DFT results

| Compound | Symmetry | System | Functional | Remark | Lowest plasmon energy for the electric field along the most conductive direction or averaged over directions [eV] |
|---|---|---|---|---|---|
| PbLuMn2Te8 | P4mm | wavelength: 633, thickness: 10 | PBEsol, for the best-conducting or the mean polarisation | above a zero of ε1 at 1.97 eV that is too damped to count | 15.44 |
| Cu4Zn3Sn | Im-3m | - | r²SCAN, for the best-conducting or the mean polarisation | - | 13.55 |
| orthorhombic CaVO3 | Pnma | - | r²SCAN, for the best-conducting or the mean polarisation | - | 1.28 |
| BaN4 | I4/mmm | wavelength: 532, thickness: 10 | PBEsol, for the best-conducting or the mean polarisation | - | 2.69 |
| Na2NbN2 | R-3m | - | r²SCAN+rVV10, for the best-conducting or the mean polarisation | - | 1.45 |
| LiMg4Pd4GeSb3 | Pmm2 | - | r²SCAN+rVV10, for the best-conducting or the mean polarisation | above a zero of ε1 at 1.87 eV that is too damped to count | 14.67 |
| Sc3HfTiN5 | R3m | - | r²SCAN, for the best-conducting or the mean polarisation | - | 2.05 |
| TiW5Re2 | R-3m | - | r²SCAN, for the best-conducting or the mean polarisation | above a zero of ε1 at 1.84 eV that is too damped to count | 16.01 |
| ζ-Mn2N | Pbcn | - | r²SCAN, for the best-conducting or the mean polarisation | above a zero of ε1 at 0.31 eV that is too damped to count | 12.02 |
| Ba3Bi4O12 | Im-3m | - | r²SCAN, for the best-conducting or the mean polarisation | - | 1.66 |
| Pd2PtAl6 | Immm | - | r²SCAN, for the best-conducting or the mean polarisation | - | 2.97 |
| CsAu2Cd2 | I4/mmm | - | r²SCAN, for the best-conducting or the mean polarisation | above a zero of ε1 at 1.38 eV that is too damped to count | 6.79 |
| Sr4Bi3Te | Im-3m | - | r²SCAN+rVV10, for the best-conducting or the mean polarisation | above a zero of ε1 at 1.77 eV that is too damped to count | 10.51 |
| Ti10O13N3 | Cmcm | - | r²SCAN, for the best-conducting or the mean polarisation | above a zero of ε1 at 1.65 eV that is too damped to count | 11.92 |
| half-Heusler MnPtSb | - | - | r²SCAN, for the best-conducting or the mean polarisation | - | 1.62 |
| Na3In5F12 | Im-3 | wavelength: 633, thickness: 10 | r²SCAN+rVV10, for the best-conducting or the mean polarisation | - | 2.13 |
| Ca3Sc4O8 | Cmcm | - | r²SCAN, for the best-conducting or the mean polarisation | - | 2.04 |
| CuZnS2 | I-42d | - | r²SCAN, for the best-conducting or the mean polarisation | - | 1.98 |
| La2BiO2 | I4/mmm | - | r²SCAN, for the best-conducting or the mean polarisation | - | 2.04 |
| Na4Bi3 | I4/mmm | - | r²SCAN, for the best-conducting or the mean polarisation | - | 4.10 |
| NaCuMn4Te6 | Cm | wavelength: 633, thickness: 10 | r²SCAN, for the best-conducting or the mean polarisation | above a zero of ε1 at 1.26 eV that is too damped to count | 14.26 |
| NbMo2Al | Ama2 | - | r²SCAN, for the best-conducting or the mean polarisation | above a zero of ε1 at 0.25 eV that is too damped to count | 20.73 |
| Ca2Sc6S9 | P-31m | - | r²SCAN+rVV10, for the best-conducting or the mean polarisation | - | 1.91 |
| Cu7S3Cl4 | P3m1 | - | r²SCAN, for the best-conducting or the mean polarisation | - | 1.84 |